DFT results

According to HSE06, KBaPSe4 in Pnma, orthorhombic has a theoretical Eg (direct) of 2.05 eV.
At the r²SCAN level, a (21-30)-oriented Mg8ZnN6 surface in P63/mcm, hexagonal shows a surface energy per unit area of 1.53 J m-2.
According to r²SCAN, Ca2CuO3 in Immm has an incompressibility of 125 GPa.
At the HSE06 level, (C2H10N2)Br2 in C2/m, monoclinic shows a theoretical Eg (direct) of 5.98 eV.
At the Boltzmann equation in PET-OMat, on a structure that the potential relaxed and DFT didn't level, MgAlCrO4 in Imma, orthorhombic (temperature: 300) (remark: without scattering by spins) shows a κL along b at room temperature (BTE, MLIP) of 37.95 W/m-K and a c-axis κ_lat at room temperature from Boltzmann transport with a machine-learned force field of 37.08 W/m-K.
At the r²SCAN level, HfTa2C3 in Immm, orthorhombic shows a ratio of the second-largest to the largest principal plasma energy of 0.95, a flat-surface solar absorptance of 39 %, a visible light transmittance of a film 10 nm thick of 57 %, a plasmonic FOM (−Re ε/Im ε) at 633 nm of 0.73, a reflectance at 633 nm of 55 % and a polarization contrast in reflectance at 633 nm of 9 points.
According to r²SCAN, a (10-10)-oriented Re2C surface in P63/mmc, hexagonal has a work function of 5.06 eV.
At the DD-RSH-CAM with spin-orbit coupling level, delafossite AgAlO2 in R-3m, rhombohedral shows a theoretical DD-RSH-CAM Eg(min. direct) − Eg(fundamental) of 1.63 eV.
At the PBEsol level, AgCd7 in P-6m2 shows a calculated density of 9.36 g/cm3, an energy relative to competing phases of 5 meV per atom and a density of states at the Fermi level of 0.23 per eV per atom.
At the r2SCAN+rVV10 level, the (112) surface of SrAg2Sn2 in I4/mmm shows a surface energy per unit area of 0.84 J m-2.
According to Meep, on r2SCAN+rVV10, BaMgGe in P4/nmm has a WGP extinction ratio at 193 nm of 7.7 dB and a wire-grid transmission for the passed polarisation at 193 nm of 25 %.
According to r²SCAN, CuGePSe in R3m, rhombohedral has an atomic volume of 20.4 Å^3/atom.